First-principles data

## CaAl2Si2-type BaCd2As2 (space group P-3m1), (10-11) surface
r²SCAN results
γ_surf: 0.4 J/m²

## Ca3ZnO (space group I4/mcm), (110) surface
r²SCAN results
γ_surf: 0.7 J/m²

## (122) triclinic Fe3Sr2O8 surface (space group P-1)
r²SCAN results
γ_surf: 0.7 J/m²

## (110) cubic Co2FeSc surface (space group Fm-3m)
r²SCAN results
γ_surf: 2.0 J/m²